DFT results

PBE run on L12-ordered NiPt₃ (remark: doubtful: it includes the strain energy of another functional's geometry) finished: ΔE_mix vs. Fm3̄m Ni and Fm3̄m Pt = -64.36 meV per atom